First-principles data

r2SCAN predicts that a (100) film of CoPt2Ni4 (about 8 Å thick (on the ordered crystal's own axes)) has an E_vac − EF of 4.9 eV.
PBEsol predicts that the (1 1 0) BeSnSb₂ surface in No. 122 (thickness t = 19.2 Å) has an E_vac − EF of 4.5 eV.
LDA gives Al₂Ga₂TeSeS₂ in No. 8 an average volume per atom of 24 Å³/atom.
vdW-DF2 gives the (0 0 1) TaNb₁₁ surface in No. 71 (thickness t = 14.8 Å) (remark: doubtful: it includes the strain energy of another functional's geometry) a γ_surf of 2.1 J/m².